r2SCAN+rVV10 predicts that the reaction SiCl2(g) + H* → SiHCl2* (insertion in a surface bond) at a surface Sn atom next to Ge on H-covered Ge(001)-2×1 (2.56 nm² surface cell) (remark: not checked against measurements) has a ΔE‡ (from the adsorbed state) of 0.49 eV, a transition state energy with respect to the isolated reactants of -0.33 eV and an activation energy of the reverse reaction of 1.88 eV.

CCSD(T)//PBE0-D3(BJ) gives the gas-phase reaction SiH3(NsBu2) + H2O → SiH2(NsBu2)(OH) + H2 (remark: not checked against measurements; the barrier from the reactants' complex may be much higher) an apparent enthalpy barrier of the single step at 298 K, relative to infinitely separated reactants of 139.4 kJ mol⁻¹.

rev-vdW-DF2 predicts that the band of the Si-Si stretch of SiH3 bonded to Si (mixed with the motion of the slab's own bonds; one mode per cell) at the reacting site after the step SiH4(g) → SiH3* + H* (at the two atoms of one dimer (bare Si and bare Si)) on clean Si0.25Ge0.75(001)-2×1 (cell area 2.5 nm²) (remark: the product may have lower forms) has a mean length of the bonds involved in the stretch of 2.342 Å.

optB88-vdW//PBE0-D3(BJ) gives the gas-phase reaction SiH3OH → SiH2O + H2 (remark: the same calculation in ωB97M-V missed its lab check on main-group barriers) an activation enthalpy at 298 K (one step) of 243.8 kJ mol⁻¹.

r2SCAN+rVV10 predicts that an S atom (bonded to 2 C) of gaseous diethyl sulfide (Et2S) (molecule in isolation) has a S-C bond distance of 1.81 Å.

r2SCAN on HSE06 geometries predicts that a Ga_i center in beta-gallium sesquioxide (charge +2, spin 1/2, about Cs symmetry, nucleus: O with 3 Ga at 1.80 to 1.92 Å, 5.07 Å from the atom with the most spin, mean of 2 alike) (remark: this charge is never the stable one) has an e²qQ/h for ¹⁷O of 6.59 MHz and a net unpaired spin inside the atomic Voronoi polyhedron of 0.003 electrons.

transition-state theory on HSE06-D3(BJ)//r2SCAN+rVV10 gives the reaction O-[C3H9Si]* + MoCp2H2 → O-MoH(C5H5)2* + [C3H9Si]H (MoCp2H2 = bis(cyclopentadienyl)dihydridomolybdenum) at a full inhibitor layer of (dimethylamino)trimethylsilane (bound by SiMe3(NMe2) + H* → SiC3H9* + C2H7N; 2.8 per nm²), less one molecule per cell, on amorphous SiO2 film surface with an areal OH density of 4.1/nm² (1.45 nm² slab cell, gas phase at 10 Pa) (remark: not checked against measurements; from a constrained structure, not a true saddle; one patch of a glass that a learned potential made; the slab has a lower form; with estimated vibrations) a log10(k/s⁻¹) from the adsorbed state at 250 °C of -20.1.

ωB97X-D3(BJ) predicts that gaseous YF3 (name: yttrium trifluoride) has a ZPE correction of 0.128 eV.

r2SCAN ΔSCF on r2SCAN+rVV10 geometries predicts that a Hf atom (bonded to 4 Cl, and to 3 O of the surface) of intact adsorbed HfCl4 on AlN(0001), with OH on three in four of the top Al atoms and H2O on the rest (coverage 1.00 per nm²) (remark: not checked against measurements; the slab has an unscreened polarization field; the surface is metastable, as it has a lower form; at best metastable, as a reacted form is lower; a bond of the surface opens; less sure for a transition metal in a compound) has a ΔBE(Hf 4f7/2) vs. gas-phase HfCl4 (reference Hf bonded to 4 Cl) of -2.39 eV, an initial-state contribution to the Hf 4f7/2 core-level shift relative to Hf bonded to 4 Cl in gas-phase HfCl4 of -1.27 eV and a screening contribution to the Hf 4f7/2 binding energy shift with respect to Hf bound to 4 Cl atoms in gaseous HfCl4 of -1.12 eV.

optB88-vdW//r2SCAN+rVV10 predicts that the reaction HfI4 → HfI3* + I* on amorphous Ta2O5 film surface with an areal OH density of 4.7/nm² (1.27 nm² supercell) (remark: not checked against measurements; one patch of a glass that a learned potential made; the slab has a lower form) has a reaction energy before product desorption, relative to the separated reactants, with the surface annealed of -1.97 eV.

r2SCAN on r2SCAN+rVV10 geometries predicts that a surface Ga atom (bonded to 3 O, and to O of the adsorbate; 1.2 Å below the adsorbate-free surface's top heavy atom) beside intact adsorbed Si(OEt)4 on am-InGaZnO4 with a surface OH concentration of 6.9 per nm² (adsorption density 0.86 nm⁻²) (remark: one small patch, and a learned potential made the glass; the surface is metastable, as it has a lower form; partly dissociated, with a bond stretched by over 18%; a bond of the surface opens) has a ground-state Bader charge of Ga of 1.91 e and a q_Bader(Ga) with the core hole (hole charge included) of 2.31 e.

transition-state theory on rev-vdW-DF2//r2SCAN+rVV10 gives the reaction [C8H20NSi]* + HfCp(NMe2)3 → NMe2* + [C8H20NSi]Hf(C5H5)(NMe2)2* (HfCp(NMe2)3 = (cyclopentadienyl)tris(dimethylamido)hafnium) at a full inhibitor layer of butyl(dimethylamino)dimethylsilane (bound by SiMe2(nBu)(NMe2) → SiC8H20N* + ½ H2; 1.3 per nm²) on clean (111) facet of Cu (1.48 nm² slab cell, gas phase at 10 Pa) (remark: not checked against measurements; a structure isn't fully relaxed; from a constrained structure, not a true saddle; the final products' energy is unknown; with estimated vibrations) a log₁₀ of the net reaction rate per surface site (s⁻¹) at 150 °C, side reactions ignored of -26.6, a log₁₀ of the net reaction rate per surface site (s⁻¹) at 250 °C, side reactions ignored of -22.0 and a log₁₀ of the net reaction rate per surface site (s⁻¹) at 350 °C, side reactions ignored of -18.9.